Relaxed structures from a DFT study of the gas-phase protolysis Al(CH3CH(CH3)O)(CH3)2 + HBr → Al(CH3)2Br + CH3CH(CH3)OH

They can include metastable forms and fragments. Learned potentials proposed many of the starting structures.

The products' complex (1 Al, 1 Br, 5 C, 14 H and 1 O atoms, singlet), relaxed in ωB97X-D3(BJ):
22
pbc="F F F"
Al 1.426 0.764 0.297
C 0.53 1.882 1.624
H 1.268 2.393 2.266
H -0.088 2.667 1.153
H -0.122 1.303 2.301
C 2.407 1.458 -1.245
H 2.661 0.669 -1.975
H 1.852 2.249 -1.781
H 3.366 1.9 -0.925
C -2.411 -0.386 -0.028
H -2.434 0.656 0.323
H -2.744 -0.413 -1.079
H -3.121 -0.973 0.574
C -1.015 -0.964 0.113
H -0.679 -0.905 1.159
C -0.862 -2.386 -0.39
H 0.173 -2.734 -0.252
H -1.53 -3.055 0.174
H -1.139 -2.46 -1.456
O -0.079 -0.091 -0.61
Br 2.418 -1.122 1.239
H 0.123 -0.452 -1.483

The reactants' complex (1 Al, 1 Br, 5 C, 14 H and 1 O atoms, singlet), relaxed in ωB97X-D3(BJ):
22
pbc="F F F"
Al 0.993 1.167 0.15
C 0.598 1.893 1.911
H -0.439 2.266 1.97
H 0.7 1.126 2.698
H 1.266 2.729 2.175
C 2.342 1.777 -1.099
H 2.353 1.181 -2.024
H 2.176 2.833 -1.376
H 3.349 1.728 -0.65
C -2.295 -0.745 -0.506
H -2.562 0.306 -0.697
H -2.156 -1.247 -1.477
H -3.135 -1.226 0.018
C -1.021 -0.834 0.325
H -1.187 -0.312 1.286
C -0.608 -2.272 0.614
H 0.313 -2.299 1.217
H -1.401 -2.8 1.168
H -0.421 -2.813 -0.327
O 0.041 -0.171 -0.371
Br 0.705 -1.442 -3.156
H 0.389 -0.845 -1.85
